Relaxed structures from a DFT study of an O vacancy near the interface of Al2SiO5 on GaN(0001)

They can include metastable forms and reference structures, such as a clean host or a free molecule. Learned potentials proposed many of the starting structures, and made any amorphous part.

A periodic cell (Al30Ga75H4N75O75Si15, charge +1, net moment 1 μB), relaxed in r2SCAN:
274
Lattice="11.4785 0 0 -0.4415 11.47 0 0.5053 -0.5656 23.5528" pbc="T T T"
N 3.568 0.935 0.032
N 7.211 8.606 0.009
N 0.987 10.148 0.034
N 0.449 1.67 0.062
N 2.676 3.975 0.081
N 8.051 5.561 0.075
N 10.272 7.851 0.06
N 9.363 10.873 0.069
Ga 8.453 0.731 0.507
Ga 5.36 1.512 0.5
Ga 10.67 3.016 0.649
Ga 7.55 3.743 0.555
Ga 4.483 4.535 0.582
Ga 1.401 5.309 0.629
Ga 9.859 6.007 0.611
Ga 6.669 6.828 0.617
Ga 3.609 7.531 0.566
Ga 5.846 9.831 0.588
Ga 2.79 10.581 0.623
Ga 2.223 2.207 0.695
Ga 0.577 8.338 0.656
Ga 8.915 9.078 0.711
Ga -0.349 11.384 0.72
N 8.459 0.688 2.477
N 5.386 1.448 2.473
N 7.585 3.743 2.514
N 4.498 4.506 2.547
N 3.604 7.564 2.541
N 5.839 9.881 2.533
N 2.281 2.197 2.614
N 10.678 2.983 2.59
N 1.416 5.301 2.578
N 9.814 6.04 2.564
N 6.707 6.813 2.571
N 0.553 8.337 2.585
N 8.932 9.098 2.625
N 2.746 10.623 2.567
N -0.357 11.378 2.632
Ga 6.705 0.191 3.174
Ga 3.634 0.932 3.203
Ga 0.516 1.702 3.25
Ga 8.899 2.471 3.174
Ga 5.821 3.234 3.162
Ga 2.739 4.003 3.196
Ga 11.132 4.77 3.215
Ga 8.034 5.529 3.179
Ga 4.937 6.29 3.18
Ga 1.87 7.064 3.24
Ga 10.263 7.817 3.226
Ga 7.148 8.59 3.211
Ga 4.069 9.343 3.187
Ga 0.99 10.116 3.244
Ga 9.339 10.894 3.223
N 6.715 0.178 5.13
N 8.918 2.459 5.126
N 5.828 3.228 5.118
N 8.043 5.522 5.134
N 4.942 6.288 5.133
N 4.068 9.348 5.144
N 3.627 0.929 5.155
N 0.532 1.691 5.192
N 2.738 3.987 5.151
N 11.139 4.756 5.157
N 1.865 7.061 5.181
N 10.264 7.826 5.171
N 7.152 8.589 5.157
N 0.984 10.118 5.186
N 9.359 10.885 5.166
Ga 11.568 -0.094 5.829
Ga 8.479 0.685 5.791
Ga 5.389 1.453 5.776
Ga 2.305 2.206 5.807
Ga 10.682 2.973 5.784
Ga 7.594 3.734 5.762
Ga 4.506 4.506 5.771
Ga 1.427 5.268 5.795
Ga 9.813 6.034 5.774
Ga 6.705 6.795 5.769
Ga 3.639 7.565 5.799
Ga 0.55 8.338 5.828
Ga 8.922 9.093 5.795
Ga 5.826 9.862 5.792
Ga 2.752 10.616 5.82
N 8.498 0.677 7.739
N 5.386 1.454 7.721
N 10.696 2.966 7.733
N 7.603 3.725 7.715
N 4.504 4.503 7.723
N 1.435 5.267 7.741
N 9.831 6.03 7.717
N 6.706 6.787 7.717
N 3.646 7.558 7.744
N 8.931 9.081 7.746
N 5.824 9.857 7.746
N 11.567 -0.106 7.793
N 2.304 2.195 7.774
N 0.569 8.349 7.78
N 2.749 10.607 7.783
Ga 6.718 0.186 8.339
Ga 8.053 5.524 8.308
Ga 3.644 0.916 8.399
Ga 0.524 1.687 8.388
Ga 8.936 2.464 8.369
Ga 5.826 3.24 8.355
Ga 2.752 3.994 8.383
Ga 11.15 4.749 8.35
Ga 4.947 6.274 8.395
Ga 1.891 7.049 8.388
Ga 10.277 7.813 8.364
Ga 7.157 8.568 8.359
Ga 4.067 9.32 8.432
Ga 9.348 10.854 8.418
Ga 0.993 10.128 8.469
N 8.08 5.533 10.236
N 6.719 0.208 10.264
N 8.953 2.473 10.332
N 5.824 3.251 10.303
N 11.168 4.735 10.302
N 1.904 7.04 10.323
N 10.319 7.796 10.304
N 7.149 8.55 10.299
N 3.65 0.908 10.366
N 0.511 1.674 10.355
N 2.744 3.988 10.353
N 4.946 6.249 10.354
N 4.066 9.29 10.395
N 9.312 10.834 10.397
N 0.989 10.156 10.488
Ga 5.417 1.451 10.923
Ga 2.296 2.187 10.874
Ga 7.605 3.779 10.852
Ga 1.434 5.283 10.938
Ga 9.839 6.022 10.851
Ga 6.724 6.762 10.892
Ga 0.593 8.309 10.945
Ga 5.852 9.865 10.883
Ga 11.489 -0.087 11.032
Ga 8.449 0.694 10.951
Ga 10.705 2.985 10.968
Ga 4.506 4.494 11.018
Ga 8.916 8.997 11.004
Ga 3.648 7.504 11.112
Ga 2.82 10.597 11.112
H 9.028 8.611 12.48
O 6.003 10.298 12.602
O 2.268 2.03 12.747
O 7.589 3.809 12.706
O 9.806 5.647 12.699
O 6.849 6.384 12.682
O 8.363 1.052 12.822
O 5.485 1.789 12.793
O 1.18 5.443 12.836
O 1.01 8.189 12.762
O 11.095 0.333 12.885
O 11.126 3.122 12.88
O 4.176 4.145 12.882
O 3.585 7.05 12.897
O 3.301 10.613 12.897
Al 7.143 2.234 13.405
Al 0.63 1.727 13.493
Al 11.153 4.798 13.477
Al 8.208 5.412 13.502
Al 3.899 2.226 13.559
Al 2.14 6.647 13.753
Al 9.525 0.153 13.871
O 8.163 10.059 13.994
Si 6.48 10.043 14.076
Si 0.586 8.821 14.194
Al 6.371 7.03 14.285
Si 4.288 4.759 14.409
Si 2.881 10.848 14.414
O 10.526 8.89 14.473
O 1.377 10.195 14.486
O 8.151 7.017 14.613
O 5.96 8.633 14.644
O 3.523 0.957 14.767
Al 8.867 8.61 14.832
O 8.764 4.478 14.893
O 5.532 5.619 14.853
O 2.894 5.405 15.05
O 6.517 -0.315 15.145
O 0.82 1.587 15.148
O 7.186 2.35 15.083
O 4.169 3.234 15.082
O 1.177 7.518 15.075
O 11.226 5.199 15.26
O 9.713 0.721 15.459
O 3.575 10.283 15.853
Si 9.791 4.73 16.034
Al 0.152 6.726 16.427
O 8.643 9.193 16.416
Al 3.802 2.191 16.551
Si 6.733 2.4 16.569
Al 5.194 10.987 16.604
Al 1.111 0.926 16.654
O 5.408 1.412 16.829
Al 2.546 4.758 16.788
O 1.489 3.385 16.946
O 10.033 3.356 16.911
O 0.765 10.642 16.939
Al 9.492 1.291 17.013
O 9.786 6.088 16.974
O 6.525 3.85 17.177
O 2.761 0.979 17.339
O 1.584 6.138 17.365
O 11.221 8.131 17.387
Al 2.654 10.625 17.408
O 7.815 1.622 17.575
O 3.889 3.81 17.594
O 6.853 6.746 17.685
Al 11.551 3.206 17.848
O 4.084 7.102 17.754
Si 8.195 9.666 17.832
O 6.568 10.096 17.78
O 11.263 1.37 17.946
Si 0.401 9.428 17.98
O 9.365 -0.308 18.237
Al 8.544 6.747 18.222
O 2.029 9.068 18.202
O 4.238 10.728 18.214
Al 2.472 7.328 18.403
Al 5.432 4.051 18.512
Si 5.5 6.952 18.519
O 8.516 8.441 18.843
O 11.206 10.14 19.231
Al 5.559 10.328 19.231
Al 10.734 0.103 19.291
O 11.298 4.14 19.282
O 8.833 5.366 19.321
Al 7.524 1.822 19.409
O 9.147 2.605 19.507
O 5.347 5.57 19.459
O 6.121 2.829 19.6
Si 9.726 4.143 19.754
O 7.082 0.137 20
O 2.055 6.973 20.001
O 10.645 0.902 20.916
O 5.385 9.94 20.989
O 1.713 -0.356 21.285
O 7.626 2.025 21.338
O 1.387 2.575 21.305
O 2.333 4.728 21.282
O 9.393 7.298 21.298
O 6.316 7.515 21.27
O 2.936 9.1 21.343
O 8.042 9.851 21.313
O 4.575 2.576 21.418
O 10.076 3.853 21.369
Si 6.19 2.948 21.527
O 6.634 4.492 21.473
Al 5.618 5.89 21.471
O 0.32 6.048 21.473
Si 2.372 6.361 21.456
O 4.02 6.731 21.452
O 0.24 8.651 21.452
Si 6.76 10.783 21.503
Al 9.405 2.162 21.556
Al 0.45 4.237 21.557
Al 7.918 8.124 21.661
Al 4.562 8.464 21.668
Al 0.802 1.001 21.766
Al 3.025 3.203 21.793
Si 1.511 9.615 21.813
Si 10.876 7.326 21.863
H 4.013 0.373 22.565
H 8.527 5.006 22.608
H 9.879 10.236 22.603
N 7.151 -0.343 23.24
N 9.441 1.936 23.438
N 6.289 2.709 23.417
N 2.307 6.535 23.354
N 11.682 4.179 23.507
N 5.443 5.738 23.503
N 4.612 8.758 23.538

A periodic cell (Al30Ga75H4N75O75Si15, charge +1, net moment 1 μB), relaxed in r2SCAN:
274
Lattice="11.4785 0 0 -0.4415 11.47 0 0.5053 -0.5656 23.5528" pbc="T T T"
N 3.526 0.899 0.028
N 7.166 8.569 0.004
N 0.945 10.112 0.032
N 0.411 1.635 0.066
N 2.637 3.943 0.07
N 8.006 5.527 0.073
N 10.23 7.817 0.063
N 9.322 10.837 0.065
Ga 8.395 0.682 0.497
Ga 5.325 1.469 0.488
Ga 10.623 2.981 0.64
Ga 7.505 3.707 0.551
Ga 4.443 4.493 0.583
Ga 1.347 5.262 0.62
Ga 9.823 5.966 0.6
Ga 6.642 6.8 0.63
Ga 3.567 7.495 0.577
Ga 5.801 9.803 0.568
Ga 2.752 10.546 0.617
Ga 2.188 2.175 0.691
Ga 0.532 8.304 0.659
Ga 8.87 9.046 0.703
Ga -0.391 11.35 0.719
N 8.427 0.662 2.471
N 5.359 1.426 2.466
N 7.555 3.722 2.509
N 4.47 4.483 2.545
N 3.578 7.542 2.544
N 5.808 9.861 2.521
N 2.255 2.176 2.61
N 10.648 2.96 2.583
N 1.386 5.276 2.571
N 9.787 6.018 2.556
N 6.682 6.793 2.577
N 0.526 8.317 2.585
N 8.903 9.079 2.619
N 2.719 10.602 2.562
N 11.094 11.357 2.63
Ga 6.677 0.169 3.169
Ga 3.61 0.913 3.198
Ga 0.489 1.684 3.244
Ga 8.87 2.447 3.164
Ga 5.794 3.211 3.159
Ga 2.711 3.982 3.192
Ga 11.104 4.747 3.208
Ga 8.011 5.507 3.174
Ga 4.911 6.268 3.18
Ga 1.842 7.041 3.233
Ga 10.235 7.798 3.218
Ga 7.12 8.576 3.204
Ga 4.044 9.325 3.183
Ga 0.965 10.099 3.24
Ga 9.311 10.875 3.218
N 6.702 0.173 5.127
N 8.904 2.452 5.119
N 5.815 3.222 5.115
N 2.726 3.981 5.146
N 8.03 5.515 5.128
N 4.927 6.281 5.133
N 7.138 8.588 5.15
N 4.055 9.344 5.141
N 3.616 0.926 5.154
N 0.52 1.687 5.188
N 11.125 4.749 5.15
N 1.852 7.054 5.172
N 10.251 7.823 5.164
N 0.972 10.116 5.182
N 9.346 10.884 5.16
Ga 11.556 -0.096 5.824
Ga 8.467 0.683 5.79
Ga 5.379 1.448 5.777
Ga 2.293 2.203 5.806
Ga 10.667 2.967 5.779
Ga 7.583 3.727 5.755
Ga 4.493 4.499 5.769
Ga 1.415 5.263 5.784
Ga 9.802 6.03 5.763
Ga 6.695 6.793 5.757
Ga 3.625 7.562 5.795
Ga 0.542 8.335 5.817
Ga 8.909 9.094 5.783
Ga 5.814 9.86 5.789
Ga 2.741 10.614 5.817
N 8.499 0.689 7.742
N 5.392 1.463 7.725
N 10.693 2.973 7.728
N 7.606 3.731 7.708
N 4.503 4.509 7.722
N 1.437 5.277 7.726
N 9.835 6.043 7.704
N 6.71 6.801 7.702
N 3.643 7.568 7.741
N 8.932 9.102 7.732
N 5.828 9.87 7.743
N 11.57 -0.092 7.789
N 2.305 2.208 7.776
N 0.578 8.363 7.768
N 2.755 10.621 7.782
Ga 6.724 0.195 8.347
Ga 11.157 4.757 8.335
Ga 8.055 5.533 8.287
Ga 10.28 7.836 8.333
Ga 7.164 8.581 8.349
Ga 3.649 0.932 8.398
Ga 0.524 1.701 8.39
Ga 8.938 2.475 8.377
Ga 5.834 3.252 8.353
Ga 2.746 4.012 8.386
Ga 4.953 6.286 8.374
Ga 1.887 7.053 8.385
Ga 4.074 9.333 8.426
Ga 9.354 10.871 8.418
Ga 0.997 10.145 8.459
N 8.095 5.555 10.211
N 6.739 0.226 10.279
N 8.965 2.497 10.348
N 5.847 3.281 10.306
N 11.184 4.759 10.276
N 4.97 6.274 10.327
N 1.906 7.051 10.324
N 10.334 7.845 10.262
N 7.174 8.576 10.288
N 3.675 0.941 10.369
N 0.522 1.708 10.358
N 2.741 4.026 10.36
N 4.089 9.314 10.392
N 9.338 10.87 10.4
N 1.01 10.192 10.48
Ga 9.866 6.067 10.783
Ga 5.447 1.482 10.922
Ga 2.31 2.218 10.866
Ga 7.628 3.816 10.86
Ga 6.748 6.787 10.866
Ga 0.602 8.341 10.919
Ga 5.876 9.881 10.897
Ga 11.515 -0.048 11.04
Ga 8.472 0.715 10.969
Ga 10.722 3.03 10.986
Ga 4.515 4.529 10.986
Ga 1.414 5.305 10.993
Ga 8.94 9.028 10.995
Ga 3.663 7.521 11.07
Ga 2.843 10.625 11.101
H 9.104 8.7 12.478
O 9.865 5.807 12.608
O 6.139 10.267 12.617
O 2.309 2.071 12.739
O 7.675 3.864 12.733
O 6.913 6.426 12.655
O 1.045 8.263 12.729
O 5.561 1.835 12.799
O 3.636 7.039 12.846
O 11.152 0.389 12.91
O 8.419 1.06 12.86
O 11.163 3.203 12.874
O 4.212 4.185 12.851
O 1.124 5.495 12.907
O 3.394 10.652 12.878
Al 7.22 2.278 13.419
Al 0.665 1.825 13.499
Al 3.954 2.297 13.51
Al 8.326 5.485 13.452
Al 11.033 4.872 13.603
Al 2.201 6.672 13.713
Al 9.596 0.155 13.892
Si 6.58 10.035 14.108
O 8.267 10.041 14.068
Si 0.684 8.921 14.157
Al 6.434 7.048 14.256
Si 4.332 4.801 14.38
O 1.385 10.361 14.399
Si 2.933 10.917 14.376
O 9.389 4.56 14.642
O 8.208 7 14.604
O 10.646 8.845 14.556
O 3.587 1.024 14.736
O 6.029 8.638 14.683
O 5.589 5.643 14.829
Al 8.978 8.572 14.918
O 4.243 3.275 15.034
O 2.951 5.438 15.041
O 1.503 7.74 15.035
O 7.348 2.477 15.097
O 6.607 -0.301 15.159
O 0.893 1.783 15.171
O 9.87 0.675 15.501
O 11.415 5.545 15.508
O 3.589 10.332 15.819
Si 9.933 4.938 16.118
Al 3.82 2.152 16.422
Al 0.728 6.901 16.41
O 8.718 9.189 16.487
Al 1.01 0.883 16.581
Si 6.787 2.426 16.555
Al 5.242 11.021 16.605
O 5.448 1.44 16.735
Al 2.71 4.836 16.861
O 0.727 10.609 16.884
O 10.073 3.545 16.961
O 9.393 6.143 16.981
Al 9.467 1.118 17.062
O 1.439 3.715 17.084
O 2.686 1.023 17.239
O 6.576 3.85 17.222
O 2.168 6.457 17.404
O 11.38 8.039 17.409
Al 2.656 10.717 17.37
O 3.928 3.692 17.536
O 7.813 1.563 17.551
O 6.774 6.857 17.769
O 6.527 9.988 17.773
O 11.224 1.373 17.932
Al 11.53 3.261 17.896
Si 8.157 9.6 17.885
Si 0.417 9.423 17.977
O 4.237 10.841 18.164
O 9.323 -0.346 18.281
Si 5.309 6.734 18.309
Al 8.433 6.697 18.326
O 2.065 9.22 18.275
Al 5.409 3.932 18.51
Al 2.736 7.624 18.7
O 4.539 8.116 18.903
O 8.472 8.408 18.924
Al 5.39 10.036 19.171
O 11.162 10.112 19.197
Al 10.71 0.084 19.317
Al 7.465 1.692 19.408
O 11.241 4.076 19.422
O 8.737 5.308 19.409
O 5.174 5.48 19.373
O 9.08 2.528 19.521
O 6.071 2.716 19.591
Si 9.626 4.073 19.799
O 7.005 0.021 19.95
O 1.986 6.974 20.061
O 10.6 0.857 20.936
O 5.332 9.845 20.973
O 6.274 7.441 21.242
O 1.653 -0.399 21.277
O 7.551 1.925 21.338
O 1.342 2.521 21.29
O 2.276 4.681 21.261
O 9.347 7.247 21.31
O 2.885 9.07 21.332
O 7.993 9.801 21.322
O 4.508 2.494 21.411
O 9.959 3.79 21.417
O 6.523 4.426 21.419
Si 6.693 10.722 21.45
Si 6.12 2.869 21.509
Al 0.373 4.182 21.483
O 0.274 6.006 21.49
Si 2.305 6.303 21.494
O 3.965 6.659 21.476
O 0.183 8.62 21.452
Al 9.33 2.093 21.571
Al 5.567 5.849 21.552
Al 7.867 8.075 21.65
Al 4.504 8.399 21.657
Al 0.759 0.961 21.778
Al 2.97 3.158 21.782
Si 1.459 9.577 21.815
Si 10.831 7.288 21.867
H 3.976 0.345 22.561
H 8.497 4.974 22.606
H 9.835 10.198 22.599
N 7.092 -0.394 23.213
N 9.386 1.886 23.447
N 6.242 2.671 23.406
N 2.26 6.491 23.369
N 11.635 4.135 23.481
N 5.413 5.702 23.526
N 4.564 8.711 23.529

A periodic cell (Al30Ga75H4N75O75Si15, charge +2), relaxed in HSE06:
274
Lattice="11.4785 0 0 -0.4415 11.47 0 0.5053 -0.5656 23.5528" pbc="T T T"
N 3.622 0.874 0.013
N 7.237 8.521 -0.002
N 1.024 10.081 0.047
N 0.51 1.596 0.056
N 2.739 3.899 0.101
N 8.117 5.489 0.067
N 10.3 7.797 0.056
N 9.402 10.811 0.07
Ga 8.514 0.67 0.526
Ga 5.418 1.435 0.473
Ga 4.55 4.467 0.549
Ga 7.639 3.684 0.568
Ga 1.455 5.261 0.642
Ga 9.899 5.967 0.632
Ga 6.705 6.745 0.602
Ga 3.666 7.453 0.555
Ga 5.887 9.749 0.598
Ga 2.835 10.509 0.625
Ga 2.269 2.131 0.704
Ga 10.772 2.949 0.703
Ga 0.606 8.281 0.663
Ga 8.937 9.021 0.704
Ga -0.311 11.324 0.728
N 5.424 1.422 2.444
N 8.494 0.66 2.486
N 7.622 3.708 2.514
N 4.544 4.463 2.519
N 3.64 7.528 2.529
N 5.871 9.852 2.534
N 2.317 2.16 2.619
N 10.729 2.953 2.625
N 1.453 5.27 2.579
N 9.849 6.012 2.576
N 6.739 6.779 2.561
N 0.58 8.307 2.59
N 8.957 9.071 2.62
N 2.78 10.591 2.564
N -0.328 11.349 2.64
Ga 6.737 0.166 3.175
Ga 3.672 0.902 3.204
Ga 8.94 2.442 3.19
Ga 5.857 3.201 3.166
Ga 2.78 3.971 3.192
Ga 11.169 4.749 3.237
Ga 8.064 5.504 3.185
Ga 4.97 6.255 3.173
Ga 1.902 7.041 3.241
Ga 10.288 7.798 3.237
Ga 7.177 8.56 3.215
Ga 4.1 9.312 3.19
Ga 9.37 10.864 3.237
Ga 0.557 1.666 3.279
Ga 1.02 10.091 3.252
N 6.733 0.189 5.129
N 8.939 2.462 5.139
N 5.847 3.227 5.117
N 2.757 3.99 5.147
N 8.06 5.525 5.137
N 4.957 6.29 5.125
N 4.083 9.357 5.144
N 3.65 0.933 5.155
N 0.553 1.692 5.214
N 11.157 4.763 5.175
N 1.879 7.068 5.179
N 10.276 7.837 5.179
N 7.169 8.599 5.16
N 0.999 10.127 5.194
N 9.376 10.892 5.179
Ga 8.493 0.693 5.81
Ga 5.404 1.457 5.791
Ga 2.327 2.211 5.818
Ga 10.701 2.979 5.803
Ga 7.611 3.738 5.769
Ga 4.523 4.509 5.77
Ga 1.448 5.278 5.8
Ga 9.828 6.048 5.783
Ga 6.72 6.804 5.763
Ga 3.654 7.576 5.794
Ga 0.563 8.35 5.833
Ga 8.936 9.107 5.811
Ga 5.839 9.878 5.794
Ga 2.764 10.629 5.832
Ga 11.581 -0.088 5.855
N 5.38 1.488 7.737
N 7.604 3.757 7.721
N 4.505 4.534 7.719
N 1.439 5.312 7.747
N 9.832 6.079 7.726
N 6.708 6.832 7.707
N 3.644 7.609 7.737
N 5.822 9.915 7.747
N 11.561 -0.064 7.824
N 8.496 0.716 7.764
N 2.306 2.229 7.784
N 10.698 3 7.755
N 0.563 8.399 7.784
N 8.934 9.132 7.768
N 2.74 10.659 7.799
Ga 11.148 4.793 8.347
Ga 8.049 5.562 8.296
Ga 7.148 8.622 8.347
Ga 6.716 0.239 8.373
Ga 3.64 0.964 8.438
Ga 0.532 1.728 8.415
Ga 8.934 2.503 8.392
Ga 5.825 3.272 8.364
Ga 2.75 4.029 8.382
Ga 4.943 6.316 8.364
Ga 1.885 7.107 8.379
Ga 10.278 7.865 8.382
Ga 4.064 9.378 8.43
Ga 0.986 10.175 8.492
Ga 9.344 10.906 8.463
N 8.059 5.594 10.22
N 6.704 0.303 10.308
N 5.808 3.307 10.309
N 2.72 4.053 10.348
N 11.15 4.81 10.299
N 4.928 6.32 10.312
N 1.884 7.14 10.317
N 10.312 7.879 10.335
N 7.12 8.64 10.281
N 3.626 0.988 10.419
N 0.51 1.746 10.394
N 8.94 2.546 10.365
N 4.05 9.39 10.393
N 0.964 10.236 10.522
N 9.294 10.924 10.47
Ga 9.809 6.097 10.83
Ga 6.705 6.841 10.832
Ga 7.579 3.847 10.864
Ga 1.425 5.372 10.89
Ga 5.834 9.953 10.891
Ga 8.42 0.794 11.026
Ga 5.385 1.535 11
Ga 2.283 2.273 10.954
Ga 10.698 3.06 10.964
Ga 4.492 4.569 10.977
Ga 0.588 8.396 10.988
Ga 8.883 9.068 11.014
Ga 11.476 0.007 11.092
Ga 3.65 7.594 11.056
Ga 2.795 10.675 11.142
H 8.865 8.619 12.478
O 6.831 6.527 12.619
O 5.861 10.425 12.62
O 7.502 3.915 12.714
O 9.741 5.733 12.678
O 4.16 4.281 12.815
O 1.107 5.666 12.755
O 3.567 7.223 12.839
O 8.306 1.21 12.94
O 5.403 1.904 12.879
O 2.218 2.194 12.852
O 11.112 3.245 12.886
O 1.064 8.404 12.865
O 11.081 0.491 12.989
O 3.114 10.699 12.971
Al 11.136 4.934 13.375
Al 7.041 2.392 13.513
Al 8.133 5.529 13.467
Al 0.594 1.906 13.603
Al 2.073 6.892 13.65
Al 3.849 2.411 13.72
Al 9.481 0.261 13.93
O 8.079 10.201 13.961
Si 6.41 10.184 14.068
Al 6.345 7.191 14.197
Si 4.261 4.967 14.294
Si 0.464 9.003 14.268
O 10.387 9.115 14.265
Si 2.782 11.005 14.481
O 8.111 7.14 14.562
O 5.536 5.78 14.746
O 5.937 8.768 14.653
O 1.213 10.433 14.675
O 2.847 5.683 14.832
Al 8.779 8.743 14.784
O 3.378 1.099 14.863
O 8.619 4.576 14.866
O 4.102 3.546 15.124
O 0.934 7.663 15.142
O 6.5 -0.199 15.183
O 6.91 2.589 15.209
O 11.204 5.162 15.168
O 0.623 1.811 15.35
O 9.8 0.637 15.591
O 3.55 10.288 15.819
Si 9.754 4.711 15.902
Al 0.499 0.304 16.27
Al 11.517 6.642 16.384
O 8.582 9.245 16.399
Al 2.763 4.977 16.522
O 10.063 3.263 16.595
Al 5.145 10.981 16.598
Si 6.364 2.368 16.658
O 11.257 10.1 16.678
O 5.117 1.312 16.816
O 2.051 3.362 16.765
O 9.777 6.08 16.839
Al 9.392 1.528 17.04
Al 3.28 1.953 16.979
O 2.212 0.445 17.141
Al 0.372 2.904 17.144
O 4.198 5.635 17.247
O 1.514 6.054 17.2
Al 2.688 10.457 17.414
O 7.599 1.627 17.524
O 5.926 3.691 17.509
O 11.198 1.208 17.729
O 6.908 6.175 17.698
O 6.485 10.022 17.835
Si 5.613 5.292 17.905
O 11.353 7.739 17.943
Si 8.126 9.594 17.855
Si 0.145 9.353 18.013
O 1.838 9.068 18.055
Al 8.543 6.516 18.22
O 4.191 10.671 18.25
O 9.215 -0.408 18.413
Al 1.6 7.263 18.459
O 3.585 2.483 18.621
O 11.5 3.837 18.633
O 8.415 8.239 18.716
O 9.35 2.346 19.041
O 9.115 5.096 19.138
Al 10.7 0.164 19.202
O 11.219 10.205 19.274
Al 5.544 10.423 19.274
Al 7.747 1.653 19.419
Al 4.819 3.286 19.412
Si 10.068 3.844 19.351
O 5.231 5.052 19.51
O 6.319 2.516 19.839
O 2.077 6.906 19.993
O 7.103 0.093 20.125
O 10.778 0.844 20.907
O 10.409 3.611 20.999
O 5.397 9.831 20.957
O 6.314 7.405 21.201
O 1.87 -0.445 21.31
O 8.02 2.088 21.276
O 4.675 3.115 21.269
O 2.309 4.71 21.31
Al 5.659 5.742 21.342
O 9.41 7.215 21.273
O 8.052 9.704 21.305
O 1.498 2.515 21.372
O 6.926 4.525 21.45
O 4.062 6.609 21.41
O 0.263 8.587 21.45
O 2.951 8.904 21.383
Si 6.521 2.975 21.514
O 0.311 5.982 21.461
Si 2.42 6.337 21.469
Si 6.793 10.635 21.531
Al 0.539 4.189 21.637
Al 7.912 7.987 21.648
Al 0.938 0.915 21.738
Al 9.696 2.091 21.668
Al 4.621 8.328 21.663
Al 3.055 3.232 21.834
Si 1.557 9.517 21.835
Si 10.884 7.26 21.858
H 4.018 0.264 22.553
H 8.549 4.946 22.6
H 9.918 10.179 22.605
N 7.208 -0.422 23.237
N 6.386 2.62 23.314
N 2.347 6.485 23.354
N 9.552 1.886 23.507
N 11.716 4.122 23.529
N 5.492 5.648 23.46
N 4.661 8.684 23.527
